We ran HSEsol on the (101) surface of TiV5Mn4 [P4/mmm] (11.2 Å film) and found that its calculated band gap is 0.00 eV.

We ran DFT (PBEsol) on the (10-10) surface plane of Y3AsS2 [P-3m1] (thickness t = 13.6 Å) and found that its calculated band gap is 0.00 eV.

We ran HSE06 hybrid DFT on Ho2SbO2 [I4/mmm] and found that its calculated band gap is 0.00 eV.

We ran HSE06 hybrid DFT on the (100) surface plane of Hf2Rh2Au [P4/mbm] (thickness t = 11.0 Å) and found that its calculated band gap is 0.00 eV.

When Cs2NaLiSe2 [P-4m2] is calculated with DFT-LDA, the calculated band gap is 2.33 eV.

When the (10-11) surface plane of Ag2Cu3 [R-3m] (thickness t = 7.0 Å) is calculated with r2SCAN+D4, the calculated band gap is 0.00 eV.

When a two-dimensional crystal of zirconium ditelluride [P63mc] (2L) is calculated with HSE12s, the calculated band gap is 0.00 eV.

When AuO [C2/c] is calculated with r2SCAN meta-GGA, the calculated band gap is 0.00 eV.

When AuAsTe4 [C2/m] is calculated with r2SCAN+SOC, the calculated band gap is 0.00 eV.

We ran DFT (PBEsol) on the (001) surface plane of aragonite calcium carbonate (thickness t = 15.9 Å) and found that its calculated band gap is 4.10 eV.

We ran GW (G0W0@r2SCAN) on Sb4S2SeTe3 [Cm] and found that its calculated band gap is 0.68 eV.

When the (100) surface plane of Ti5Sn [Cmmm] (thickness t = 8.0 Å) is calculated with HSE06 hybrid DFT, the calculated band gap is 0.00 eV.